Simulation summary

Within r2SCAN+rVV10, one W atom on free-standing monolayer 1H-WS2 with one W vacancy (adsorbed state, relaxed) is found to have a Bader charge of W of 1.46 e, a Hirshfeld moment of W of 0.00 μB, a net spin moment of 0 μB, a shortest W-S distance of 2.41 Å and a shortest W-W distance of 3.17 Å.
A surface W atom (bonded to 10 W, and to C and Pt of the adsorbate; 0.1 Å above the adsorbate-free surface's top heavy atom) beside reacted Pt(MeCp)Me3 (split into C8H13Pt (on W) and CH3 (on W)) on bare (110)-oriented tungsten surface (surface concentration Γ = 0.88 nm⁻²) was studied in r2SCAN on r2SCAN+rVV10 geometries (remark: other products may be lower), where its Bader charge of W (ground state) equals 0.30 e and its Bader charge of W (with the core hole, counting its charge) equals -0.28 e.
W substituting for Ti in amorphous Ti35Al15N50 (site-averaged) was studied in r2SCAN meta-GGA (remark: a learned potential made the glass), where its Bader charge of W equals 1.64 e, its Bader volume of W equals 14.0 Å³, its magnetic moment of W equals 0.0 μB and its distance from W to its nearest atom equals 1.96 Å.
A W atom (in F4W; bonded to 4 F, and to N of the surface) of reacted WF6 (split into F4W (on N and Si) and 2 × F (on Si)) on bare β-Si3N4(0001) (coverage 0.67 per nm²) was studied in r2SCAN on r2SCAN+rVV10 geometries (remark: the surface is metastable, as it has a lower form; other products may be lower), where its Bader charge of W (ground state) equals 2.96 e.
W_Ir at the (111) intrinsic stacking fault in cubic Ir (space group Fm-3m) was studied in r2SCAN meta-GGA, where its Bader charge of W (on the site nearest the fault plane) equals 1.36 e, its distance from W to its nearest atom (on the site nearest the fault plane) equals 2.696 Å, its Bader charge of W (far from the fault) equals 1.36 e, its distance from W to its nearest atom (far from the fault) equals 2.699 Å and its relaxation volume (far from the fault) equals 1.3 Å³.
A W atom (bonded to 2 O at 2.21 to 2.23 Å, 7 W at 2.74 to 3.35 Å and 1 Hf at 3.61 Å; in the electrode's outer plane) in a stack of monoclinic HfO2(010) between W(110) electrodes was studied in r2SCAN meta-GGA (remark: one small model of the interface), where its Bader charge of W (ground state) equals 0.42 e.
Within r2SCAN meta-GGA, W substituting for Ru at the (112) antiphase boundary in cubic AlRu (space group Pm-3m) (R = 1/2[11-1], after in-plane sliding away from the ideal structure) is found to have a Bader charge of W (on the site nearest the fault plane) of -0.27 e, a distance from W to its nearest atom (on the site nearest the fault plane) of 2.459 Å, a Bader charge of W (far from the fault) of -0.32 e, a distance from W to its nearest atom (far from the fault) of 2.647 Å and a relaxation volume (far from the fault) of 5.1 Å³.
W single atom + V_S(top) in free-standing 1T-PtS2 monolayer (adsorbed from above) was studied in r2SCAN+rVV10, where its Bader charge of W equals 1.09 e, its Hirshfeld moment of W equals 1.89 μB, its net spin moment equals 2 μB and its shortest W-Pt distance equals 2.45 Å.
Within r2SCAN meta-GGA, W diffusing by the vacancy mechanism in hexagonal NNb (space group P-6m2) (substitutional on the Nb site, paired with V_Nb) is found to have a Bader charge of W (in the lowest state) of 1.46 e, a magnetic moment of W (in the lowest state) of 0.0 μB, a relaxation volume (in the lowest state) of -6.3 Å³ and a shortest W-N distance (in the lowest state) of 2.12 Å.
Within r2SCAN meta-GGA, W substituting for Ta in amorphous Ta4N (site-averaged) (remark: a learned potential made the glass) is found to have a Bader charge of W of -0.38 e, a Bader volume of W of 19.3 Å³, a magnetic moment of W of 0.0 μB and a distance from W to its nearest atom of 2.13 Å.
C on S's site next to C on S's site in 2H-WS2 (space group P63/mmc) (2H polytype, at the measured lattice, charge 0) was studied in r2SCAN meta-GGA, where its Bader charge of W (mean over 3 atoms 1.8 Å from the defect's centre) equals 1.54 e and its Bader charge of S (mean over 11 atoms 3.5 Å from the defect's centre) equals -0.70 e.
Within r2SCAN on r2SCAN+rVV10 geometries, a W atom (in F4W; bonded to 4 F, and to 2 N of the surface) of reacted WF6 (split into F4W (on Al and N) and 2 × F (on Al)) on clean AlN(10-10) surface (surface concentration Γ = 1.08 nm⁻²) (remark: other products may be lower; less sure, as electrons probably drifted into a level that the hole pulls down) is found to have a Bader charge of W (with the core hole, counting its charge) of 2.61 e and an adsorbate's gain of Bader electrons with the core hole (which overstates the charge transfer) of 0.85.